Relaxed structures from a DFT study of these cases:
- a Ga vacancy with added H near the interface of amorphous SiO2 on β-Ga2O3(-201)
- a Ga vacancy near the interface of amorphous SiO2 on β-Ga2O3(-201)

They can include metastable forms and reference structures, such as a clean host or a free molecule. Learned potentials proposed many of the starting structures, and made any amorphous part.

A periodic cell (Ga59O156Si33, charge -2, net moment 1 μB), relaxed in HSE06:
248
Lattice="10.5862 0 0 0.3246 10.5813 0 0 0 27.0751" pbc="T T T"
Ga 4.11 6.849 0.327
Ga 7.995 0.594 0.368
Ga 10.263 2.904 0.669
Ga 1.762 4.772 0.692
O 9.778 1.123 0.821
O 3.514 5.172 0.819
O 5.832 7.19 0.915
O 8.045 9.403 0.894
O 1.436 3.03 1.083
O 8.979 6.568 1.067
O 2.065 0.336 1.197
O 10.772 8.898 1.256
O 6.932 1.654 1.376
O 6.297 4.482 1.45
O 3.032 8.017 1.369
Ga 6.38 8.851 1.362
O 4.119 2.381 1.46
O 5.131 10.12 1.506
O 9.057 3.89 1.553
O 0.824 6.007 1.651
Ga 4.564 4.088 2.204
Ga 0.155 0.081 2.274
Ga 5.317 1.217 2.33
Ga 7.439 3.236 2.292
Ga 6.587 6.105 2.33
Ga 9.038 8.461 2.268
Ga 2.479 2.099 2.39
Ga 1.481 7.558 2.433
Ga 3.532 9.616 2.423
Ga 9.686 5.48 2.554
O 7.215 8.004 2.975
O 9.527 10.06 3.234
O 0.784 1.543 3.267
O 2.974 3.694 3.349
O 1.716 9.326 3.313
O 3.485 0.748 3.442
O 5.783 2.869 3.433
O 7.951 5.325 3.444
O 5.073 5.685 3.357
O 10.053 7.296 3.406
O 6.386 0.08 3.591
O 8.548 2.261 3.599
O 4.572 8.528 3.638
O 0.153 4.365 3.676
O 2.347 6.523 3.74
Ga 8.04 0.603 4.163
Ga 10.228 2.684 4.191
Ga 1.852 4.82 4.215
Ga 4.059 6.877 4.26
Ga 6.212 9.045 4.275
Ga 1.543 9.44 5.229
Ga 3.415 0.923 5.304
Ga 5.594 3.071 5.255
Ga 7.771 5.23 5.304
Ga 9.93 7.339 5.288
O 5.11 1.384 5.819
O 7.292 3.538 5.801
O 9.477 5.647 5.826
O 1.045 7.767 5.781
O 3.235 9.816 5.806
O 0.038 0.06 5.953
O 7.891 0.712 6.016
O 2.241 2.143 6.009
O 10.081 2.815 6.035
O 4.437 4.263 6.024
O 6.583 6.428 6.003
O 8.709 8.513 5.966
O 1.685 4.923 6.052
O 3.863 7.035 6.082
O 6.021 9.159 6.075
Ga 2.072 6.677 7.042
Ga 9.377 10.054 7.029
Ga 6.096 0.348 7.117
Ga 0.68 1.575 7.061
Ga 8.293 2.474 7.069
Ga 2.881 3.667 7.059
Ga 10.484 4.564 7.097
Ga 5.065 5.795 7.092
Ga 7.197 7.922 7.136
Ga 4.238 8.787 7.141
O 3.284 5.423 8.042
O 9.484 1.226 8.059
O 6.757 1.883 8.094
O 1.093 3.326 8.078
O 8.912 3.994 8.088
O 0.526 6.111 8.052
O 5.457 7.552 8.103
O 2.663 8.193 8.069
O 7.618 9.675 8.061
O 4.838 10.368 8.062
O 1.709 0.47 8.228
O 10.432 8.951 8.152
O 3.919 2.598 8.266
O 6.099 4.703 8.27
O 8.251 6.803 8.297
Ga 9.937 7.303 8.831
Ga 1.505 9.397 8.835
Ga 3.36 0.955 8.92
Ga 5.583 3.046 8.916
Ga 7.758 5.155 8.975
Ga 9.361 1.299 9.938
Ga 3.188 5.514 9.871
Ga 0.927 3.462 9.979
Ga 5.366 7.707 10.037
Ga 7.438 9.746 9.975
O 4.87 5.974 10.44
O 9.173 10.197 10.363
O 0.454 1.774 10.45
O 2.633 3.873 10.469
O 10.077 7.457 10.602
O 7.01 8.123 10.578
O 4.151 8.913 10.645
O 1.373 9.442 10.649
O 3.154 1.149 10.709
O 10.267 4.584 10.742
O 5.984 0.346 10.794
O 5.481 3.107 10.75
O 7.508 4.889 10.76
O 2.179 6.585 10.975
O 8.324 2.221 11.226
Ga 5.816 4.801 11.642
Ga 10.256 9.149 11.58
Ga 10.756 6.19 11.758
Ga 2.658 8.445 11.769
Ga 1.509 0.76 11.856
Ga 3.59 2.749 11.879
Ga 8.779 4.075 11.902
Ga 4.678 10.419 11.915
Ga 6.422 1.784 12.012
O 10.45 0.234 12.553
O 4.13 4.424 12.617
Ga 2.908 5.759 12.668
O 2.952 10.077 12.664
O 4.731 1.539 12.756
O 1.952 2.361 12.815
O 9.087 5.78 12.811
O 0.828 7.837 12.82
Ga 9.098 1.331 12.925
O 1.232 5.136 12.931
O 9.067 8.768 12.862
O 3.578 7.373 13.04
O 6.881 3.525 13.125
O 5.929 6.005 13.096
O 5.668 9.295 13.14
Ga 7.473 9.344 13.217
O 7.445 0.665 13.261
O 9.692 3.035 13.297
Ga 0.843 3.513 13.71
Ga 5.254 7.613 13.825
Si 8.447 6.445 14.178
O 7.264 7.57 14.158
Si 0.514 7.851 14.431
Si 6.895 3.847 14.757
O 9.706 7.163 14.931
O 7.853 5.14 15.002
O 0.806 9.353 14.969
O 1.598 6.846 15.097
O 0.947 4.114 15.418
O 7.526 2.52 15.497
O 5.451 4.069 15.511
O 4.792 7.277 15.522
O 9.272 0.471 15.639
Si 1.527 5.5 15.984
Si 0.496 10.476 16.064
O 1.195 1.166 16.235
O 3.106 5.287 16.273
Si 8.072 1.302 16.376
O 3.351 2.787 16.49
Si 4.212 4.161 16.549
O 6.872 0.361 16.945
Si 4.828 8.034 16.875
O 3.876 9.367 16.937
Si 2.141 2.041 17.249
O 6.363 8.502 17.219
O 0.63 5.888 17.279
O 0.537 9.676 17.463
O 8.852 1.836 17.682
Si 6.734 9.827 18.041
O 4.739 4.515 18.075
O 4.28 7.139 18.131
O 2.957 1.074 18.243
O 1.297 2.981 18.287
O 8.041 4.238 18.282
Si 3.789 10.153 18.349
Si 10.724 6.292 18.732
Si 8.429 2.795 18.876
Si 4.919 5.897 18.914
O 9.119 6.498 18.903
Si 1.007 9.236 18.932
O 5.351 10.198 18.867
O 6.491 6.249 19.052
O 7.967 9.552 19.073
O 0.797 7.67 19.206
O 2.58 9.481 19.226
Si 7.892 5.523 19.252
O 7.103 2.218 19.622
Si 0.638 3.489 19.676
O 0.587 5.1 19.722
O 9.728 2.884 19.832
O 10.546 10.068 19.871
Si 9.001 9.787 20.292
O 4.286 5.839 20.41
O 7.91 4.952 20.769
O 1.418 3.091 21.021
Si 6.971 1.547 21.092
O 8.127 0.442 21.16
O 5.516 0.875 21.318
O 9.095 8.536 21.326
O 3.343 10.263 21.738
Si 4.393 5.556 22
O 3.526 2.283 22.149
Si 7.294 4.313 22.116
Si 4.146 0.814 22.167
O 7.327 2.697 22.164
Si 2.325 3.328 22.321
O 5.73 4.685 22.266
O 3.031 4.774 22.424
O 0.899 8.761 22.542
Si 9.838 8.62 22.764
Si 2.174 9.759 22.807
O 4.524 6.863 22.952
O 1.183 0.564 23.264
O 8.253 4.862 23.284
O 9.287 9.956 23.512
O 9.35 7.297 23.565
O 4.536 0.534 23.709
O 1.442 3.069 23.682
O 3.066 9.186 24.021
Si 8.283 6.213 24.167
O 6.759 6.681 24.253
Si 0.915 1.694 24.36
Si 5.241 7.193 24.394
O 5.533 8.781 24.634
Si 4.399 9.898 24.642
O 9.927 1.571 24.71
Si 8.996 0.222 24.883
O 7.68 0.714 25.642
O 4.316 6.695 25.599
O 8.711 5.836 25.655
O 1.677 1.407 25.771
O 9.92 9.697 25.921
O 4.077 10.463 26.12
O 0.24 7.235 26.299
O 1.797 9.376 26.306
Si 2.254 0.164 26.654
O 10.714 4.643 26.705
Si 0.375 8.781 26.692
Si 9.808 6.051 26.798

A periodic cell (Ga59O156Si33, charge -2, net moment 1 μB), relaxed in HSE06:
248
Lattice="10.5862 0 0 0.3246 10.5813 0 0 0 27.0751" pbc="T T T"
Ga 4.15 6.868 0.332
Ga 8.039 0.604 0.412
Ga 10.313 2.899 0.696
Ga 1.802 4.785 0.706
O 9.829 1.118 0.845
O 3.559 5.185 0.811
O 5.876 7.198 0.92
O 8.091 9.408 0.924
O 1.492 3.034 1.084
O 9 6.531 1.06
O 2.111 0.328 1.212
O 10.798 8.891 1.278
O 6.981 1.663 1.421
O 3.082 8.025 1.395
Ga 6.423 8.857 1.388
O 4.171 2.393 1.487
O 6.345 4.485 1.47
O 5.179 10.132 1.533
O 9.112 3.879 1.588
O 0.875 6.013 1.677
Ga 4.61 4.104 2.227
Ga 0.21 0.083 2.301
Ga 7.487 3.25 2.335
Ga 6.638 6.111 2.342
Ga 9.082 8.483 2.313
Ga 5.363 1.228 2.368
Ga 2.529 2.115 2.411
Ga 1.537 7.558 2.459
Ga 3.583 9.622 2.452
Ga 9.738 5.483 2.565
O 7.26 8.007 2.995
O 0.836 1.558 3.28
O 1.765 9.33 3.336
O 9.578 10.075 3.265
O 3.018 3.714 3.363
O 5.121 5.698 3.368
O 10.094 7.299 3.426
O 3.537 0.76 3.465
O 5.831 2.882 3.471
O 8 5.322 3.462
O 6.438 0.083 3.623
O 8.601 2.271 3.637
O 0.209 4.378 3.704
O 4.623 8.532 3.666
O 2.402 6.533 3.773
Ga 8.089 0.616 4.198
Ga 10.284 2.697 4.218
Ga 1.906 4.831 4.26
Ga 4.115 6.879 4.299
Ga 6.261 9.049 4.306
Ga 3.48 0.935 5.332
Ga 5.655 3.081 5.298
Ga 7.83 5.237 5.326
Ga 10.002 7.336 5.319
Ga 1.616 9.432 5.263
O 5.178 1.387 5.849
O 7.358 3.545 5.834
O 9.54 5.645 5.846
O 1.112 7.766 5.82
O 3.309 9.822 5.824
O 0.111 0.06 5.979
O 7.955 0.721 6.049
O 2.318 2.163 6.036
O 6.643 6.429 6.031
O 8.78 8.516 5.993
O 10.152 2.819 6.066
O 4.498 4.273 6.063
O 1.758 4.936 6.1
O 3.933 7.033 6.123
O 6.088 9.158 6.108
Ga 9.448 10.056 7.046
Ga 0.759 1.583 7.072
Ga 8.355 2.484 7.106
Ga 2.959 3.684 7.12
Ga 10.552 4.576 7.133
Ga 5.122 5.798 7.145
Ga 2.147 6.673 7.119
Ga 6.164 0.366 7.16
Ga 7.266 7.922 7.16
Ga 4.317 8.79 7.168
O 9.553 1.22 8.081
O 6.821 1.902 8.137
O 1.177 3.334 8.107
O 8.989 3.995 8.123
O 3.366 5.43 8.138
O 0.571 6.13 8.078
O 5.537 7.549 8.147
O 2.736 8.223 8.071
O 7.695 9.689 8.09
O 4.909 10.37 8.092
O 1.785 0.49 8.245
O 10.488 8.971 8.207
O 3.998 2.598 8.312
O 6.161 4.704 8.308
O 8.318 6.801 8.311
Ga 1.583 9.412 8.844
Ga 9.989 7.317 8.877
Ga 3.436 0.956 8.955
Ga 5.65 3.061 8.997
Ga 7.817 5.158 8.994
Ga 9.449 1.29 9.942
Ga 1.068 3.441 9.999
Ga 3.312 5.527 10.025
Ga 7.506 9.764 9.997
Ga 5.51 7.672 10.084
O 0.526 1.784 10.486
O 2.753 3.863 10.543
O 9.233 10.203 10.475
O 5.003 5.967 10.566
O 7.156 8.124 10.59
O 3.231 1.128 10.748
O 10.081 7.45 10.661
O 4.286 8.866 10.7
O 1.486 9.489 10.653
O 6.04 0.376 10.765
O 5.532 3.137 10.83
O 10.458 4.627 10.77
O 7.59 4.852 10.77
O 2.187 6.739 10.77
O 8.392 2.232 11.198
Ga 0.548 6.22 11.641
Ga 10.395 9.133 11.565
Ga 5.935 4.847 11.834
Ga 2.773 8.343 11.776
Ga 1.637 0.697 11.874
Ga 3.689 2.761 11.946
Ga 8.938 4.168 11.855
Ga 4.787 10.376 11.928
Ga 6.478 1.792 12.001
O 10.55 0.232 12.554
O 0.929 7.848 12.737
O 3.071 9.984 12.687
Ga 9.196 1.361 12.805
O 4.811 1.483 12.79
O 4.271 4.386 12.782
O 2.038 2.321 12.869
O 1.462 5.115 12.937
O 9.109 5.744 12.897
O 3.748 7.239 13.037
O 6.513 6.189 13.075
O 5.888 9.256 13.103
O 7.581 0.633 13.227
O 9.741 3.051 13.227
O 6.848 3.462 13.172
O 9.396 8.781 13.151
Ga 7.687 9.376 13.448
Ga 3.13 5.617 13.463
Ga 0.875 3.5 13.652
Ga 5.434 7.593 13.759
Si 8.025 6.294 14.007
Si 10.663 8.02 14.179
O 7.455 7.81 14.522
Si 6.793 3.749 14.789
O 0.673 9.359 14.922
O 1.089 6.874 14.965
O 9.409 7.125 14.978
O 7.667 5.08 15.084
O 0.66 4.115 15.37
O 5.298 3.958 15.463
O 2.961 5.292 15.544
O 4.85 7.269 15.462
O 7.416 2.456 15.562
O 9.101 0.366 15.669
Si 1.254 5.532 15.794
Si 0.348 10.417 16.055
O 1.014 1.125 16.27
Si 3.971 4.198 16.322
Si 7.966 1.24 16.43
O 3.013 2.905 16.387
Si 4.806 8.064 16.805
O 3.864 9.406 16.839
O 6.736 0.359 17.012
Si 1.969 2.026 17.24
O 0.811 5.843 17.315
O 6.317 8.487 17.257
O 0.391 9.573 17.427
O 8.797 1.732 17.724
O 4.306 4.656 17.858
O 2.95 1.102 18.118
O 4.163 7.212 18.051
Si 6.637 9.809 18.099
O 7.997 4.143 18.203
O 1.153 2.899 18.346
Si 3.713 10.159 18.268
Si 10.668 6.257 18.68
O 9.044 6.44 18.699
Si 4.756 5.921 18.786
O 6.362 6.093 18.81
Si 8.351 2.731 18.877
Si 0.903 9.201 18.894
O 5.233 10.161 18.891
Si 7.807 5.477 19.091
O 2.477 9.507 19.118
O 7.863 9.542 19.136
O 0.697 7.639 19.213
O 6.999 2.196 19.607
Si 0.509 3.46 19.719
O 0.434 5.069 19.711
O 10.475 10.056 19.846
O 9.606 2.846 19.885
O 4.23 5.861 20.325
Si 8.94 9.798 20.314
O 7.825 5.011 20.647
Si 6.926 1.559 21.099
O 1.296 3.11 21.069
O 8.106 0.479 21.167
O 5.496 0.853 21.355
O 9.042 8.56 21.356
O 3.306 10.25 21.713
Si 4.352 5.576 21.927
O 3.48 2.29 22.036
Si 7.261 4.369 22.02
Si 4.091 0.82 22.147
O 7.299 2.753 22.114
O 5.693 4.713 22.174
Si 2.292 3.334 22.305
O 2.999 4.784 22.356
O 0.863 8.777 22.531
Si 9.806 8.652 22.784
Si 2.143 9.764 22.798
O 4.5 6.86 22.909
O 8.233 4.936 23.171
O 1.171 0.58 23.25
O 9.283 9.998 23.531
O 9.323 7.338 23.593
O 4.416 0.597 23.715
O 1.493 3.065 23.714
O 3.028 9.186 24.013
Si 8.266 6.221 24.149
O 6.736 6.668 24.268
Si 5.225 7.216 24.349
Si 0.95 1.689 24.382
O 5.531 8.814 24.486
Si 4.372 9.9 24.614
O 9.964 1.586 24.752
Si 9.021 0.243 24.918
O 8.73 5.783 25.613
O 4.315 6.78 25.588
O 7.714 0.736 25.686
O 1.732 1.365 25.771
O 9.95 9.7 25.929
O 4.107 10.392 26.128
O 0.226 7.23 26.299
O 1.817 9.344 26.336
Si 2.289 0.125 26.673
O 0.156 4.64 26.72
Si 0.384 8.768 26.714
Si 9.806 6.027 26.78

A periodic cell (Ga59O156Si33, charge -3), relaxed in HSE06:
248
Lattice="10.5862 0 0 0.3246 10.5813 0 0 0 27.0751" pbc="T T T"
Ga 4.099 6.842 0.338
Ga 7.988 0.585 0.374
Ga 10.261 2.881 0.676
Ga 1.759 4.754 0.689
O 9.777 1.1 0.806
O 3.509 5.154 0.794
O 5.827 7.186 0.897
O 8.035 9.391 0.879
O 1.436 3.009 1.071
O 8.976 6.564 1.05
O 2.061 0.323 1.191
O 10.769 8.888 1.243
O 6.918 1.652 1.359
O 6.284 4.469 1.422
O 3.017 8.01 1.36
Ga 6.371 8.845 1.373
O 4.11 2.362 1.454
O 9.043 3.886 1.51
O 5.115 10.111 1.493
O 0.804 6.008 1.606
Ga 4.558 4.072 2.197
Ga 0.153 0.061 2.283
Ga 5.312 1.205 2.332
Ga 7.431 3.237 2.283
Ga 6.575 6.09 2.312
Ga 9.03 8.446 2.259
Ga 2.476 2.082 2.396
Ga 1.464 7.545 2.433
Ga 3.53 9.599 2.438
Ga 9.674 5.468 2.542
O 7.214 7.985 2.959
O 9.516 10.047 3.218
O 0.778 1.532 3.255
O 2.964 3.681 3.333
O 5.05 5.674 3.314
O 1.712 9.313 3.314
O 3.479 0.73 3.447
O 5.776 2.863 3.423
O 7.941 5.288 3.405
O 10.05 7.281 3.389
O 6.389 0.055 3.557
O 8.553 2.243 3.559
O 0.155 4.34 3.626
O 4.582 8.5 3.617
O 2.34 6.495 3.703
Ga 8.031 0.597 4.154
Ga 10.22 2.673 4.186
Ga 1.841 4.803 4.212
Ga 4.05 6.854 4.256
Ga 6.217 9.023 4.279
Ga 3.417 0.897 5.324
Ga 5.582 3.082 5.254
Ga 7.761 5.224 5.28
Ga 9.911 7.334 5.285
Ga 1.553 9.425 5.252
O 5.108 1.391 5.809
O 7.299 3.522 5.762
O 9.481 5.622 5.774
O 1.03 7.753 5.765
O 3.245 9.79 5.827
O 0.038 0.051 5.949
O 6.566 6.44 5.884
O 8.696 8.516 5.942
O 7.896 0.724 5.996
O 2.242 2.128 6.012
O 10.078 2.805 6.02
O 4.42 4.275 6
O 1.654 4.899 6.034
O 3.793 7.013 6.051
O 6.029 9.211 6.054
Ga 2.063 6.672 7.031
Ga 9.359 10.045 7.017
Ga 6.084 0.345 7.107
Ga 0.672 1.57 7.06
Ga 8.276 2.475 7.062
Ga 2.878 3.672 7.052
Ga 10.47 4.559 7.087
Ga 5.061 5.835 7.088
Ga 7.148 7.91 7.137
Ga 4.255 8.751 7.223
O 9.473 1.226 8.047
O 3.245 5.41 8.018
O 0.513 6.107 8.036
O 5.471 7.506 7.976
O 7.623 9.69 8.031
O 6.746 1.879 8.095
O 1.078 3.317 8.074
O 8.907 3.986 8.077
O 2.638 8.187 8.085
O 4.829 10.377 8.075
O 1.693 0.47 8.241
O 6.121 4.667 8.178
O 8.281 6.759 8.198
O 10.42 8.953 8.154
O 3.912 2.608 8.27
Ga 9.917 7.298 8.817
Ga 3.349 0.968 8.918
Ga 5.579 3.067 8.919
Ga 1.488 9.394 8.853
Ga 7.729 5.166 8.95
Ga 3.183 5.528 9.848
Ga 9.33 1.3 9.918
Ga 7.405 9.71 9.936
Ga 0.917 3.463 9.972
O 4.896 5.82 10.311
O 7.16 8.025 10.369
O 9.147 10.204 10.354
O 0.414 1.784 10.459
O 2.614 3.88 10.472
O 10.131 7.468 10.584
O 3.14 1.12 10.715
O 7.49 4.834 10.721
O 1.396 9.459 10.677
O 5.979 0.277 10.826
O 5.473 3.066 10.76
O 10.278 4.601 10.761
Ga 5.557 7.471 10.854
O 4.27 8.782 10.872
O 2.217 6.585 11.016
O 8.295 2.217 11.237
Ga 10.22 9.157 11.569
Ga 5.788 4.787 11.725
Ga 1.489 0.737 11.837
Ga 10.772 6.207 11.766
Ga 3.576 2.738 11.869
Ga 8.765 4.136 11.889
Ga 2.662 8.434 11.862
Ga 6.405 1.75 11.958
Ga 4.675 10.388 11.992
O 6.002 6.493 12.473
O 10.418 0.232 12.558
O 4.115 4.383 12.662
Ga 2.933 5.749 12.686
O 2.927 10.094 12.715
O 4.733 1.534 12.762
O 1.925 2.352 12.801
O 9.069 5.84 12.812
O 0.829 7.855 12.836
O 9.002 8.732 12.818
Ga 9.089 1.372 12.883
O 1.232 5.166 12.963
O 6.824 3.646 13.138
O 3.54 7.359 13.185
O 5.684 9.314 13.235
O 7.446 0.716 13.312
O 9.665 3.078 13.288
Ga 7.492 9.399 13.378
Ga 0.833 3.524 13.681
Ga 5.337 7.554 13.833
Si 8.431 6.551 14.17
O 7.298 7.707 14.379
Si 0.542 7.854 14.447
Si 6.885 3.909 14.769
O 9.737 7.174 14.935
O 7.79 5.236 14.978
O 0.814 9.369 14.97
O 1.609 6.864 15.156
O 0.964 4.099 15.408
O 7.528 2.581 15.503
O 5.439 4.114 15.53
O 4.859 7.161 15.538
O 9.265 0.494 15.63
Si 1.506 5.492 15.995
Si 0.491 10.5 16.045
O 1.186 1.192 16.21
Si 8.063 1.332 16.35
O 3.07 5.288 16.363
O 3.368 2.793 16.496
Si 4.206 4.181 16.572
O 6.868 0.374 16.911
Si 4.864 7.989 16.852
O 3.903 9.323 16.893
Si 2.144 2.044 17.227
O 6.385 8.491 17.214
O 0.559 5.845 17.27
O 0.533 9.714 17.455
O 8.834 1.849 17.672
Si 6.743 9.833 18.009
O 4.754 4.513 18.099
O 4.302 7.142 18.141
O 2.947 1.039 18.191
O 1.314 2.973 18.29
O 8.03 4.251 18.29
Si 3.797 10.124 18.296
Si 10.71 6.285 18.727
O 5.355 10.203 18.828
Si 8.421 2.803 18.87
Si 4.92 5.899 18.933
O 9.112 6.503 18.943
Si 1.014 9.236 18.906
O 7.978 9.575 19.047
O 6.489 6.255 19.104
O 0.798 7.668 19.162
O 2.594 9.457 19.187
Si 7.888 5.522 19.278
O 7.098 2.226 19.625
Si 0.641 3.49 19.668
O 0.595 5.101 19.722
O 9.729 2.887 19.816
O 10.561 10.056 19.868
Si 9.009 9.788 20.273
O 4.267 5.838 20.42
O 7.918 4.928 20.786
O 1.407 3.089 21.02
O 8.136 0.444 21.143
Si 6.968 1.537 21.086
O 5.516 0.855 21.306
O 9.088 8.538 21.309
O 3.333 10.247 21.72
Si 4.387 5.545 22.007
Si 4.138 0.798 22.148
O 3.522 2.268 22.118
Si 7.288 4.295 22.128
O 7.314 2.678 22.172
Si 2.323 3.312 22.316
O 5.724 4.671 22.262
O 3.03 4.757 22.432
O 0.888 8.751 22.532
Si 9.824 8.614 22.753
Si 2.167 9.746 22.796
O 4.524 6.849 22.956
O 1.183 0.553 23.252
O 8.242 4.843 23.299
O 9.334 7.285 23.541
O 9.273 9.947 23.5
O 4.52 0.526 23.693
O 1.445 3.05 23.677
O 3.064 9.17 24.003
Si 8.281 6.201 24.174
O 6.756 6.667 24.262
Si 0.915 1.677 24.358
Si 5.239 7.187 24.4
O 5.535 8.778 24.609
Si 4.393 9.887 24.631
O 9.925 1.553 24.696
Si 8.992 0.206 24.881
O 7.68 0.701 25.638
O 4.307 6.705 25.6
O 8.727 5.83 25.652
O 1.681 1.392 25.762
O 9.923 9.675 25.899
O 4.075 10.453 26.106
O 0.248 7.226 26.279
O 1.797 9.369 26.289
Si 2.255 0.151 26.655
O 10.724 4.626 26.682
Si 0.378 8.768 26.685
Si 9.829 6.038 26.802
